DFT results

formula & system & theory & remark & quadrupole coupling C_Q of ¹⁷O [MHz] \\
\hline
amorphous In-Zn-O with In:Zn = 1:3 & O atom (bonded to 3 In and 1 Zn; 3.68 Å from the defect) at an O vacancy (charge +2; the missing O was bonded to 1 In and 3 Zn; nearest metals Zn at 2.0 Å, Zn at 2.3 Å, In at 2.6 Å, Zn at 2.7 Å and Zn at 3.3 Å) & HSE06 on r2SCAN geometries & such values missed their lab check; a learned potential made the glass & 3.77 \\
amorphous InGaZnO4 with a low mass density of 5.53 g cm⁻³ & O atom (bonded to 1 In, 1 Ga and 2 Zn; 3.23 Å from the defect) at an O vacancy holding one H (charge +1; as H on metal; the missing O was bonded to 2 In, 1 Ga and 1 Zn; nearest metals Ga at 1.8 Å, In at 2.2 Å, In at 2.6 Å, Zn at 3.6 Å and Zn at 3.7 Å) & LAK on r2SCAN geometries & such values missed their lab check; a learned potential made the glass; includes a lasting rearrangement of the glass & -3.41 \\